According to GAM, V(O)⁰ in InCa₃O in Pm-3m (35-atom supercell, elemental reference states) (remark: doubtful: it includes the strain energy of another functional's geometry) has a defect formation enthalpy ΔH_f of 5.29 eV. At the rMS-RPBEl level, a neutral C interstitial in Mg3Y3IrAgCu in P3 (27-atom cell, from the pure elements) (remark: doubtful: it includes the strain energy of another functional's geometry) shows a defect formation enthalpy ΔH_f of 0.71 eV. At the MACE-MPA-0 (machine-learned potential) level, V(K)⁰ in TlKSe₂ in I4/mcm (32-atom supercell, elemental reference states) shows a defect formation enthalpy ΔH_f of 2.35 eV. According to r2SCAN, V(Cd)⁰ in Al₆Cd₄O₁₂Te in I-43m (46-atom supercell, elemental reference states) has a defect formation enthalpy ΔH_f of 5.99 eV. According to rVV10, Te(Se)⁰ (site 2 of 3) in Hf₄S₃Se₃Te₂ in P1 (24-atom supercell, elemental reference states) (remark: doubtful: it relaxed to a cell whose proportions differ from the given one's by over 8%) has a defect formation enthalpy ΔH_f of 0.86 eV. At the LDA level, V(Sb)⁰ (site 1 of 3) in Y₆AsSb₅ in C2/m (36-atom supercell, elemental reference states) (remark: doubtful: it includes the strain energy of another functional's geometry) shows a defect formation enthalpy ΔH_f of 3.53 eV. According to PET-OMat-S (machine-learned potential), a neutral H interstitial in tetragonal GeP in I4mm (32-atom cell, P-rich) has a defect formation enthalpy ΔH_f of 0.73 eV. According to r2SCAN+rVV10, Se(Hg)⁰ (site 2 of 2) in Zn₃Hg₂Se₅ in Cm (30-atom supercell, elemental reference states) has a defect formation enthalpy ΔH_f of 1.43 eV.